{"formula": "orthorhombic strontium chromium oxide Sr2Cr2O5", "sg": "Pmmm, orthorhombic", "case": "NSP calculation", "xc": "revTPSS", "remark": "doubtful", "density of states within about 0.2 eV of the Fermi energy [states/eV per atom]": 0.687}
{"formula": "B2 W0.5Mo0.5", "sg": "Pm-3m, cubic", "xc": "TPSS", "density of states within about 0.2 eV of the Fermi energy [states/eV per atom]": 0.510, "mean Fermi velocity ⟨v_F⟩ [10⁵ m/s]": 6.402}